First-principles data

When Mn at the Si position in 4H-carborundum (4H polytype, quasi-cubic (k) Si site, charge state -1, 4 unpaired electrons, no free-carrier scattering, 1×10²⁰ cm⁻³, 300 K, RTA) is calculated with r2SCAN + T-matrix and Boltzmann transport (remark: this method missed its lab check on dopants that give free carriers; the defect's scattering is probably a little low; leaves out scattering by the defect's spin or reorientation; rough, as its electronic state depends on the k-points; sensitive to a small gap between the defect's levels), the ν at 50% cumulative κL is 2.5 THz and the Λph at 50% cumulative κph is 1800 nm.